At the transition-state theory on rev-vdW-DF2//r²SCAN+rVV10 (no better than guessing on published processes) level, the initial uptake of MoCl5 after the inhibitor 3-hexyne (100 Pa; a layer with a one-molecule gap in each cell wherever it stays) on clean Cu(111) vs. amorphous SiO$_{2}$ with 4.1 OH/nm² (10 Pa precursor partial pressure) (remark: this method missed its lab check on sticking probabilities; first steps on ideal surfaces, not a film's selectivity; one patch of a glass that a learned potential made; the slab has a lower form; this approach missed its lab check on selectivity; uptake on Cu(111) may be too high; uptake on SiO2 may be too low) shows a log10 of the uptake selectivity for Cu(111) over SiO$_{2}$ (ratio of rates) at 250 °C of 2.0, a log10 of the uptake selectivity for Cu(111) over SiO$_{2}$ (ratio of rates) at 400 °C of 2.5 and a log10 of the uptake selectivity for Cu(111) over SiO$_{2}$ (ratio of rates) at 550 °C of 1.9.